We ran r2SCAN on ThSiTe (I4/mmm, no. 139) and found that its volume is 26.9 Å³ per atom.